{"formula": "SbAsTe3", "sg": "C2/m, No. 12", "case": "start: r²SCAN", "xc": "GW (G₀W₀@r2SCAN)", "theoretical band gap [eV]": 0.77}
{"formula": "Y4InN5", "sg": "R-3m", "xc": "DFT-r2SCAN", "density [g/cm³]": 6.31, "energy above competing phases [meV/atom]": 33, "cohesive energy [eV/atom]": 5.84}